Simulation summary

Within RPBE, the Si vacancy on the Ni/Si-terminated (100) surface of L1_2 Ni<sub>3</sub>Si (lowest-energy surface reconstruction found within the (1×1) cell) (remark: the same calculation in r2SCAN missed its lab check on pure metals' adatoms; uses lower magnetic states in which it wasn't relaxed) is found to have a migration energy barrier of 1.00 eV and a diffusion activation energy Q = E<sub>f</sub> + E<sub>m</sub>, stoichiometric crystal at 300 °C of 1.63 eV. Within PBEsol, diffusion of the Ru<sub>Ni</sub>-V<sub>Ni</sub> complex in Ni (path: the lowest for long-range travel) is found to have a migration energy barrier of 1.49 eV. Within r²SCAN, tantalum vacancy migration in Ta<sub>2</sub>N [P-31m, No. 162] (native-atom diffusion, not impurity diffusion) (remark: not checked against measurements; activation energies built on it missed their lab check) is found to have an in-plane migration barrier, (001) plane of 3.66 eV and an upper bound on the 3D migration barrier of 4.35 eV. Within RPBE, substitutional Ti on the Si sublattice paired with a single Si vacancy in Ti<sub>5</sub>Si<sub>3</sub> [P6<sub>3</sub>/mcm, No. 193] (remark: the same calculation in r2SCAN missed its lab check on diffusion in compounds) is found to have a migration barrier along c of 2.15 eV, a c-axis diffusion activation energy Q, E<sub>f</sub> + E<sub>m</sub>, stoichiometric composition at 300 °C of 5.31 eV and an E<sub>m</sub> (∥ c) from the lowest metastable minimum on the path of 2.09 eV. Within RPBE, diffusion of the S<sub>N</sub>-V<sub>N</sub> complex in TiN (path: the lowest for long-range travel) (remark: not checked against measurements) is found to have a migration energy barrier of 3.44 eV. Within HSE06 on r2SCAN geometries, W migration by the interstitial mechanism in HfN [Fm-3m] (remark: not checked against measurements; a hybrid on so coarse a k-mesh is unreliable in a metal) is found to have an E<sub>m</sub> (3D) of 1.96 eV. H migration by the interstitial mechanism in Cu2O [Pn-3m] (path: the lowest for long-range travel, charge +1) was studied in DD-r2SCAN (remark: not checked against measurements), where its migration energy barrier equals 0.23 eV, its migration volume ΔV<sub>m</sub> = ∂E<sub>m</sub>/∂P equals 1.4 Å^3, its minimum ∂E<sub>m</sub>/∂ε<sub>biax</sub> over orientations, (001) plane, tensile strain positive equals -10 meV/%, its strain derivative of the migration barrier for biaxial strain in the (001) plane (tensile positive), maximum over orientations equals 1 meV/%, its lowest (signed) strain coefficient of the migration energy among orientations, under uniaxial tension along [110] equals -6 meV/% and its max. dE_m/dε over orientations (uniaxial stress ∥ [110], tensile ε > 0) equals 0 meV/%. Within RPBE, diffusion of the Ni self-interstitial along the coincidence interface of NiAl(110) with bcc Ta(110) (heterointerface cell of 2:3 surface cells at 0°, Ta lattice strained to fit by 0.1% and 0.1%) (remark: the same calculation in r2SCAN missed its lab check; an idealized interface; a path might leave an antisite behind; may depend on the cell's width) is found to have a migration barrier along [1-10] of 2.03 eV, a minimum migration barrier over directions, relative to the bulk value of 0.24 eV and a migration barrier in the easiest direction minus the bulk's, plus the segregation energy of -2.66 eV.